Computed values

At the r2SCAN level, Tl3Tb (Pm-3m, #221) (remark: 4f levels left out) shows a calculated bandgap energy of 0.0 eV.

According to r2SCAN, KIr(SO4)2 (C2/m) has a crystal density of 4.31 g/cm3, an energy relative to competing phases of -12 meV atom⁻¹ and a cohesive energy of 4.47 eV/atom.

At the r2SCAN level, SnCoHf (P-62m, #189) shows a magnetic moment per atom of 0.0 μ_B/atom.

According to r2SCAN, TlCa2Li (Fm-3m, #225) has a magnetic moment per atom of 0.0 μ_B/atom.

According to r2SCAN, cubic Ca3AsN has a magnetic moment per atom of 0.0 μ_B/atom.

According to r²SCAN+rVV10, CsSrPSe2S2 (Pnma) has an E_f of -1.3 eV/atom.

According to PBE, GaPtBa (Pnma, #62) has a crystal density of 8.33 g/cm3, an energy relative to competing phases of 11 meV atom⁻¹, a cohesive energy of 4.08 eV/atom and a density of states at the Fermi energy of 0.62 per eV per atom.

At the r2SCAN level, Si2ON2 (Cmc2_1, #36) shows a crystal density of 2.80 g/cm3, an energy relative to competing phases of -26 meV atom⁻¹ and a cohesive energy of 6.18 eV/atom. In experiments on it, the density is 2.81 g/cm³ (orthorhombic, theoretical (full) density).